Computed values

| Compound | Symmetry | Case | Method | Result |
|---|---|---|---|---|
| Zn7Sn8BiAs16 | I-4 | - | r²SCAN, harmonic | lowest optical phonon at Γ (negative if imaginary) by r2SCAN 22 cm⁻¹; highest phonon at Γ without the LO shift by r2SCAN 229 cm⁻¹; lowest phonon among the waves that double the cell (negative if imaginary) by r2SCAN 4 cm⁻¹; top of the phonon spectrum by r2SCAN 233 cm⁻¹ |
| NiAs-type vanadium phosphide | P63/mmc, #194 | (10-11) facet | r²SCAN+rVV10 | surface energy 2.29 J/m2 |
| orthorhombic O5 Pb3 Ti1 | Pnma, #62 | - | HSE06 hybrid DFT | calculated band gap 2.88 eV |
| CoAl15Ge16O48 | P312 | - | r2SCAN meta-GGA | net moment 0.00 μB/atom |